HgAuTe2 [P21/c]
functional: the relaxation of a second structure type (r²SCAN+rVV10)
DFT energy gap change ΔEg (initial phase → chalcopyrite): 0.00 eV
relative volume change on going to the chalcopyrite phase: 16.8 %

CaN₂Sn [R-3m]
functional: the relaxation of a second structure type (r²SCAN)
DFT energy gap change ΔEg (initial phase → chalcopyrite): -0.45 eV
relative volume change on going to the chalcopyrite phase: 20.8 %